Calculated properties

amorphous LaAlO3, reaction Al-O + H2 → Al-H + H-O of one molecule with one Al-O bond, at one 1.81 Å bond picked as typical, with the attacked Al bonded to 5 O, and the leaving O to 2 Al and 1 La at angles of 114° and 125° to the bond, at the transition state; r²SCAN+rVV10 (remark: a learned potential made the glass; other bonds change too; the attacked bond doesn't fully break); Bader charge of the attacked Al: 2.50 e; Bader charge of the leaving O: -1.51 e; Bader charge of the molecule's attacking H: -0.56 e; Bader charge of the transferred H: 0.50 e